Computed values

## h-boron nitride, V<sub>N</sub>–Si<sub>B</sub> complex, at the measured lattice, charge +1, spin 1/2, about C2 symmetry, nucleus: B with 3 N at 1.42 to 1.45 Å, 2.48 Å from the atom with the most spin, mean of 2 alike
r²SCAN on HSE06 geometries results
remark: in a test radical the isotropic part was over 25% off the all-electron value
isotropic ¹¹B hyperfine coupling a: 7.48 MHz
axial ¹¹B hyperfine coupling b (A∥ = a + 2b): 1.19 MHz